Simulation summary

compound	system	method	mean density of states in a window of roughly ±0.2 eV centred on EF [states/eV per atom]	strain energy Es [meV per atom]	average in-plane normal stress (+ tensile, − compressive) [GPa]
germanium-IV	ε_biax = -3% in the (111) plane, all other strains zero	GFN1-xTB (tight binding)	0.189	20.73	-5.313